Simulation summary

Q: What does r²SCAN+rVV10 give for the band of the bend of OH bonded to Si (mixed with the Si-O stretch of OH bonded to Si; one mode per cell) at the reacting site after the step O-H* + SiHCl3 → O-SiHCl2* + HCl on amorphous SiO2 with 4.1 OH per nm² (1.5 nm² cell) (remark: not checked against measurements; one small patch, and a learned potential made the glass; the product may have lower forms)?
A: The infrared intensity per cell for polarization perpendicular to the surface is 85 km/mol.

Q: What does r²SCAN+rVV10 give for the band of the antisymmetric deformation of SnH3 bonded to Si (2 modes per cell) at the reacting site after the step SnH4(g) → SnH3* + H* (at an adatom and the nearest rest atom (bare Si and bare Si)) on clean Si(111)-2×2 with adatoms (in-plane cell area of 1.5 nm²) (remark: not checked against measurements; this method's intensities are noisy on Si and Ge, and weak ones by twofold or more; the product may have lower forms)?
A: The infrared intensity per cell for polarization perpendicular to the surface is 0.1 km/mol.